First-principles data

Crystal  Space group  Method  Share of the lattice thermal conductivity that is tunnelling between modes in HSE06 at 300 K [%]  Ratio of the best direction's lattice thermal conductivity to the worst's at 300 K by the Boltzmann equation in HSE06  Lattice thermal conductivity in its worst direction at 300 K by the Boltzmann equation in HSE06 [W/(m K)]  Mean width of the phonons, as a share of their frequency, in HSE06 at 300 K [%]  Mean lattice thermal conductivity at 300 K by the Boltzmann equation in HSE06 [W/(m K)]
Ag<sub>2</sub>CdSiTeSe<sub>3</sub>  Cm, #8  Boltzmann equation in the hybrid HSE06  11.77  1.15  0.80  5.1  0.87